Calculated properties

Ti3NiPt2 (Cmmm) | DFT-r2SCAN (remark: metallic, and in good metals electrons carry most of the heat) | Pugh's ratio B/G 2.37 | compressional wave velocity 5.20 km s⁻¹ | transverse sound velocity 2.70 km s⁻¹ | average sound velocity 3.03 km s⁻¹ | Debye temperature 368 K | κ_min 0.98 W m⁻¹ K⁻¹
Y3Pt8Zn (R3m) | DFT-r2SCAN | real permittivity ε′ at 633 nm 9.3 | Im(ε) at 633 nm 22
PuS (#166) | DFT-r2SCAN (remark: metallic, and in good metals electrons carry most of the heat) | Pugh's ratio B/G 1.38 | compressional wave velocity 3.83 km s⁻¹ | transverse sound velocity 2.32 km s⁻¹ | average sound velocity 2.57 km s⁻¹ | Debye temperature 272 K | κ_min 0.60 W m⁻¹ K⁻¹
Ba₃Fe₂TcO₉ (#164) | r²SCAN+U | distance between the nearest technetium and oxygen atoms 1.93 Å | distance between the nearest iron and oxygen atoms 1.94 Å | distance between the nearest barium and oxygen atoms 2.83 Å
Rb₆TiF₁₂ (#148) | DFT-r2SCAN | ΔEf -2.85 eV/atom
Ta₃V₄Sn (#123) | DFT-r2SCAN | EFG tensor eigenvalue Vzz for V -2.24 ×10²¹ V/m² | ηQ(V) 0.89 | modulus of the vanadium nuclear quadrupole coupling e²Qq/h 2.82 MHz | highest ν_NQR(V) 0.552 MHz | EFG tensor eigenvalue Vzz for Sn 1.98 ×10²¹ V/m² | ηQ(Sn) 0.00
SrPt2InSn (P21/m) | DFT-r2SCAN | n(Pt 5d) per atom summed over filled states 9.2 | barycentre of the filled part of the Pt 5d band referenced to the Fermi energy -3.29 eV | n(In 5s) per atom summed over filled states 1.3 | barycentre of the filled part of the In 5s band referenced to the Fermi energy -5.70 eV | n(In 5p) per atom summed over filled states 2.2 | barycentre of the filled part of the In 5p band referenced to the Fermi energy -3.04 eV
La₂Pt₃InSn₄ (#115) | DFT-r2SCAN | distance between the nearest platinum and tin atoms 2.60 Å | distance between the nearest indium and tin atoms 2.81 Å | distance between the nearest lanthanum and tin atoms 3.46 Å